First-principles data

Cu5 Pt1 (P-62m) | EAM (force field) (remark: without LO-TO splitting) | top zone-centre optical mode: 277 1/cm